- tetragonal PbTiO<sub>3</sub>, ε<sub>biax</sub> = +2.4% in the (001) plane, all other strains zero: PBEsol (remark: without LO-TO splitting) maximum zone-center phonon frequency (no LO-TO splitting) 666 cm^-1; vs expt.: unstrained PbTiO3 (tetragonal, P4mm): highest zone-centre phonon = 794 cm⁻¹ (single crystal, A1(LO3) mode, Raman)
- CaMn<sub>2</sub>Se<sub>4</sub> (Fd-3m): MACE-MPA-0 (machine-learned potential) (remark: without LO-TO splitting) maximum zone-center phonon frequency (no LO-TO splitting) 242 cm^-1